Computed values

DFT (r2SCAN) gives an H that isn't a hydroxyl's at an O vacancy holding one H (charge 0; with one electron trapped on metals) in amorphous indium gallium zinc oxide with an atomic ratio of In:Ga:Zn = 1:3:6 (remark: not checked against measurements; a learned potential made the glass; such forms are almost never the stable ones; some sites may ionize in a larger cell) a mean ¹H Fermi contact hyperfine coupling across 28 sites of 59 MHz, a ¹H isotropic hyperfine coupling a_iso (lowest of 28 sites) of 3.0 MHz, a highest ¹H isotropic hyperfine coupling A_iso among 28 sites of 231 MHz, a 1σ spread in A_iso(¹H) across 28 sites of 65 MHz and an isotropic ¹H hyperfine constant averaged over the 9 sites coordinated by 1 Ga and 1 Zn of 49 MHz.